DFT results

MACE-MPA-0 (machine-learned potential) predicts that Pt3Zn3Sn2 in Pmm2 (-1% uniaxial strain along [100]) has an energy relative to the unstrained cell of 0.175 meV/atom and a uniaxial stress, positive in tension of -0.315 GPa.
PBEsol predicts that Ge3Si7 in R3m (+1% biaxial strain in the (0001) plane) has an energy relative to the unstrained cell of 2.631 meV/atom and a mean in-plane stress, positive in tension of 1.979 GPa.
PET-OMAD-S (machine-learned potential) predicts that MgZn5O6 in P3m1 (+1.5% biaxial strain in the (10-10) plane) has an energy relative to the unstrained cell of 3.035 meV/atom and a mean in-plane stress, positive in tension of 2.727 GPa.
MACE-MPA-0 (machine-learned potential) gives TaW2Mo in P2/m (+2.25% biaxial strain in the (001) plane) an energy relative to the unstrained cell of 22.57 meV/atom and a mean in-plane stress, positive in tension of 9.392 GPa.
PBEsol gives CsReN2F2 in C2/c (-1% uniaxial strain along [100]) an energy relative to the unstrained cell of 0.586 meV/atom and a uniaxial stress, positive in tension of -0.705 GPa.
PBE predicts that orthorhombic Sn2Cu3Ag3 in Pmm2, #25 ((100) biaxial strain, ε = -1.5%) (remark: doubtful) has an energy relative to the unstrained cell of 2.265 meV/atom.
PET-MAD-S 1.6 (machine-learned potential) gives tetragonal InAlAg2Te4 in I-4, #82 ((001) in-plane biaxial strain of +1.6%, no out-of-plane cell relaxation) an energy relative to the unstrained cell of 4.634 meV/atom and a mean in-plane stress, positive in tension of 1.389 GPa.
PBEsol gives rhombohedral NbTaAgLiO6 in R3, #146 (+2% uniaxial deformation along [1-100], cell otherwise fixed) an energy relative to the unstrained cell of 2.442 meV/atom and a uniaxial stress, positive in tension of 3.809 GPa.
MACE-MPA-0 (machine-learned potential) gives B20 MnSi (ε_[111] = -0.8%, uniaxial) an energy relative to the unstrained cell of 0.678 meV/atom and a uniaxial stress, positive in tension of -2.300 GPa.
GFN1-xTB (tight binding) predicts that a two-dimensional crystal of PtS2 (under an in-plane biaxial strain of +2.4%) has an energy relative to the unstrained cell of 10.16 meV/atom and a mean in-plane stress, positive in tension of 1.760 N/m.
PBEsol predicts that InGaZnO4 in R3m (+2.4% biaxial strain in the (0001) plane) has an energy relative to the unstrained cell of 9.929 meV/atom and a mean in-plane stress, positive in tension of 5.619 GPa.
PBE predicts that tetragonal MoW3O12 in P4, #75 (ε_[001] = +2%, uniaxial) has an energy relative to the unstrained cell of 1.681 meV/atom and a uniaxial stress, positive in tension of 1.506 GPa.
PBE gives tetragonal InScN2 in P4/mmm, #123 (ε_[110] = +3.6%, uniaxial) an energy relative to the unstrained cell of 9.867 meV/atom and a uniaxial stress, positive in tension of 6.998 GPa.
PET-OMat-S+D3(BJ) (machine-learned potential) gives zinc-blende InP in F-43m (+2% biaxial strain in the (001) plane, other dimensions held) an energy relative to the unstrained cell of 8.559 meV/atom and a mean in-plane stress, positive in tension of 2.566 GPa.
r2SCAN predicts that cubic Bi2K in Fd-3m, #227 ((001) in-plane biaxial strain of +3.6%, no out-of-plane cell relaxation) (remark: doubtful: the k-mesh, or the interpolation on it, may be too coarse) has an energy relative to the unstrained cell of 16.79 meV/atom and a mean in-plane stress, positive in tension of 1.965 GPa.
PBEsol predicts that trigonal Zn4Hg2Se3Te3 in P3m1, #156 (+6.75% [11-20]/[0001] shear strain) has an energy relative to the unstrained cell of 6.445 meV/atom and a shear stress of 1.123 GPa.
SevenNet-l3i5+D3(BJ) (machine-learned potential) predicts that monoclinic Sn4S7Se in Pm, #6 (+3% uniaxial deformation along [100], cell otherwise fixed) has an energy relative to the unstrained cell of 6.642 meV/atom and a uniaxial stress, positive in tension of 2.904 GPa.
PBE+D3(BJ) gives trigonal Ga3InTe4 in P3m1, #156 (ε_[1-100] = +0.5%, uniaxial) an energy relative to the unstrained cell of 0.130 meV/atom and a uniaxial stress, positive in tension of 0.277 GPa.
PBE+D3(BJ) gives 1T-SnSSe ((0001) biaxial strain, ε = +0.75%) an energy relative to the unstrained cell of 1.056 meV/atom and a mean in-plane stress, positive in tension of 0.930 GPa.
PBEsol gives trigonal Sn7Si5 in P3m1, #156 ((0001) biaxial strain, ε = -1%) (remark: doubtful) an energy relative to the unstrained cell of 1.803 meV/atom.
r2SCAN+D3(BJ) predicts that TaMo2ReS8 in Pmm2 (-1.5% biaxial strain in the (010) plane, other dimensions held) has an energy relative to the unstrained cell of 7.789 meV/atom and a mean in-plane stress, positive in tension of -4.609 GPa.
MACE-MPA-0 (machine-learned potential) predicts that a sheet of PbSe (-1.2% biaxial strain in its plane) has an energy relative to the unstrained cell of 3.217 meV/atom and a mean in-plane stress, positive in tension of -0.917 N/m.
EAM (force field) predicts that orthorhombic Co12W2TaTi in Amm2, #38 ((001) biaxial strain, ε = -1.5%) has an energy relative to the unstrained cell of 5.460 meV/atom and a mean in-plane stress, positive in tension of -4.699 GPa.
rigid-ion Morse (force field) predicts that rhombohedral ZnMgO2 in R3m, #160 ((0001) biaxial strain, ε = +2%) has an energy relative to the unstrained cell of 6.740 meV/atom and a mean in-plane stress, positive in tension of 4.465 GPa.
MACE-MPA-0 (machine-learned potential) predicts that tetragonal Cu3MnNi4 in I4/mmm, #139 ((001) in-plane biaxial strain of +1.5%, no out-of-plane cell relaxation) has an energy relative to the unstrained cell of 5.425 meV/atom and a mean in-plane stress, positive in tension of 4.804 GPa.
MACE-MPA-0 (machine-learned potential) gives β-Y2Si2O7 (ε_[010] = +1%, uniaxial) an energy relative to the unstrained cell of 0.420 meV/atom and a uniaxial stress, positive in tension of 1.018 GPa.
rigid-ion Morse (force field) predicts that cubic TiSrO3 (-4.5% uniaxial deformation along [111], cell otherwise fixed) has an energy relative to the unstrained cell of 27.77 meV/atom and a uniaxial stress, positive in tension of -17.02 GPa.
SevenNet-0+D3(BJ) (machine-learned potential) predicts that TaNbO5 in Pm (+2.4% biaxial strain in the (010) plane) has an energy relative to the unstrained cell of 18.74 meV/atom and a mean in-plane stress, positive in tension of 7.452 GPa.
PET-OMat-S+D3(BJ) (machine-learned potential) gives rhombohedral Al2NP in R3m, #160 ((0001) biaxial strain, ε = +2.4%) an energy relative to the unstrained cell of 10.42 meV/atom and a mean in-plane stress, positive in tension of 4.456 GPa.
PBEsol predicts that orthorhombic ZnNa2Br4 in Pnma, #62 ((001) biaxial strain, ε = -1.5%) has an energy relative to the unstrained cell of 1.090 meV/atom and a mean in-plane stress, positive in tension of -0.336 GPa.
SevenNet-0 (machine-learned potential) gives orthorhombic SnTi2Ba3O9 in Cmmm, #65 (+2.4% uniaxial deformation along [100], cell otherwise fixed) an energy relative to the unstrained cell of 6.699 meV/atom and a uniaxial stress, positive in tension of 6.380 GPa.
GFN1-xTB (tight binding) predicts that orthorhombic CoRu7 in Amm2, #38 (ε_[001] = -0.5%, uniaxial) has an energy relative to the unstrained cell of 0.327 meV/atom and a uniaxial stress, positive in tension of -1.645 GPa.